Simulation summary

ordered Hf0.5Zr0.5O2 [P21/c, no. 14] | GGA-PBEsol | minimum distance between any two atoms 2.087 Å
PdNi3Si4 [P21/m, no. 11] | GGA-PBE | minimum distance between any two atoms 2.233 Å
WMoIn2As2 [C2/m] | GGA-PBEsol | minimum distance between any two atoms 2.651 Å
Hf2ZrWC4 [C2/m, no. 12] | GGA-PBEsol | minimum distance between any two atoms 2.210 Å
ordered Sn0.5Ge0.5Te [Cm, no. 8] | GGA-PBEsol | minimum distance between any two atoms 2.851 Å
Ge2NPO [Cc, no. 9] | GGA-PBEsol | minimum distance between any two atoms 1.790 Å
LaCo2Ge2 [I4/mmm, no. 139], (101) slab, 11.4 Å slab | GGA-PBE (remark: doubtful) | minimum distance between any two atoms 2.226 Å
ordered MnSi0.5Ge0.5 [P21, no. 4] | GGA-PBEsol | minimum distance between any two atoms 2.287 Å
NbW2Si6 [C2/m, no. 12] | GGA-PBE | minimum distance between any two atoms 2.634 Å
ordered Ge0.5Si0.5O2 [P21/c, no. 14] | GGA-PBE | minimum distance between any two atoms 1.767 Å
ZrTiGeSi3 [C2, no. 5] | GGA-PBEsol | minimum distance between any two atoms 2.588 Å
YAl2N3 [P21/m, no. 11] | r²SCAN | minimum distance between any two atoms 1.916 Å
PtCu3 [P2/m, no. 10] | DFT-LDA | minimum distance between any two atoms 2.446 Å
Ag2CuAl2 [C2/m] | GGA-PBE | minimum distance between any two atoms 2.730 Å
Ba2MnO3 [C2/c, no. 15] | GGA-PBE (remark: not the ground state) | minimum distance between any two atoms 2.014 Å
Be2CdZnTe3Se [Cm, no. 8] | GGA-PBEsol | minimum distance between any two atoms 2.223 Å
Li2VO2F [C2/m, no. 12] | r²SCAN | minimum distance between any two atoms 1.954 Å
Li2FeCoO4 [C2/m, no. 12] | GGA-PBEsol | minimum distance between any two atoms 1.907 Å
ScYO3 [C2/m, no. 12] | GGA-PBEsol | minimum distance between any two atoms 1.984 Å
Ga3AlP2As2 [Cm, no. 8] | GGA-PBE | minimum distance between any two atoms 2.386 Å
ferroelectric orthorhombic HfO2, (100) slab, 7.8 Å slab | GGA-PBEsol (remark: doubtful) | minimum distance between any two atoms 1.969 Å
Hf2N2O [C2/c, no. 15] | r²SCAN | minimum distance between any two atoms 2.063 Å
Li2AgSn [Fm-3m], (110) surface, 4.5 Å film | DFT-LDA (remark: doubtful) | minimum distance between any two atoms 2.753 Å
monoclinic ZrO2 | DFT-LDA | minimum distance between any two atoms 2.043 Å